[PBEsol + harmonic transition-state theory on rescaled r2SCAN geometries and vibrations] Rh (Fm-3m), P migration by the interstitial mechanism (remark: not checked against measurements; the small cell strains the saddle, raising its energy; most of the impurity would be trapped at vacancies, so a measured diffusivity would be lower): common logarithm of the diffusion constant in m² s⁻¹ at 100 °C = -36.1, common logarithm of the diffusion constant in m² s⁻¹ at 400 °C = -22.7, common logarithm of the diffusion constant in m² s⁻¹ at 800 °C = -16.5, apparent activation energy of the diffusion coefficient at 400 °C = 2.22 eV, log₁₀[D₀/(m² s⁻¹)] at 400 °C = -6.1
[PBEsol + harmonic transition-state theory on rescaled r2SCAN geometries and vibrations] trigonal Ni2Al3 (#164), migration of the O interstitial, along the fastest diffusion direction, in the (001) plane (remark: not checked against measurements; a lower path may have been missed; reaching this path from the most stable site may cost more): common logarithm of the diffusion constant in m² s⁻¹ at 100 °C = -18.9, common logarithm of the diffusion constant in m² s⁻¹ at 400 °C = -13.8, common logarithm of the diffusion constant in m² s⁻¹ at 800 °C = -11.5, apparent activation energy of the diffusion coefficient at 400 °C = 0.84 eV, log₁₀[D₀/(m² s⁻¹)] at 400 °C = -7.5